Calculated properties

| compound | symmetry | case | method | remark | surface energy per unit area [J/m^2] |
|---|---|---|---|---|---|
| YNiGe₂(100) surface | Cmcm, no. 63 | d_slab = 8.1 Å | LDA | doubtful: it includes the strain energy of another functional's geometry | 1.55 |